Calculated properties

[r²SCAN+rVV10] zinc-blende InSb (space group F-43m), Ti on In's site: d_min(Ti–Sb), q = +1 = 2.70 Å, Δr(Ti) from the lattice site, q = +1 = 0.10 Å, d_min(Ti–Sb), q = 0 = 2.74 Å, Δr(Ti) from the lattice site, q = 0 = 0.12 Å